Calculated properties

formula	symmetry	case	lab value	method	remark	result
HfAuCu	P4/nmm	-	-	hybrid DFT (HSE06)	without LO-TO splitting	highest-frequency Γ mode without LO–TO splitting 193 cm-1
Mg-Au-Sn compound MgAu2Sn	P4/mmm	-	-	MS1	-	mean atomic volume 18.7 Å^3/atom
La-Au-Cu compound La2AuCu	Pm	-	-	r²SCAN+D3(BJ)-ATM+SOC	-	mean atomic volume 26.1 Å^3/atom
Ga2In3As4Sb	R3m	+2% biaxial strain in the (0001) plane	-	MACE-MPA-0 (machine-learned potential)	-	mean atomic volume 29.5 Å^3/atom
HgAg2SiTe4	Pmn2_1	-	-	DFT (PBEsol)	-	formation energy from the elements -0.07 eV atom⁻¹
hcp Mg	-	-3.6% uniaxial strain along [11-20]	unstrained Mg (hex, P63/mmc): band gap = 0 eV (a metal, no gap)	MS-B86bl	-	calculated bandgap 0.00 eV
Ge3S5Se	Cm	-	-	r²SCAN+D3(BJ)	-	formation energy from the elements -0.32 eV atom⁻¹
LiScPtSi	F-43m	+2% biaxial strain in the (001) plane, other dimensions held	-	DFT (PBEsol)	-	strain energy 9.515 meV/atom; average in-plane stress (tensile positive) 5.367 GPa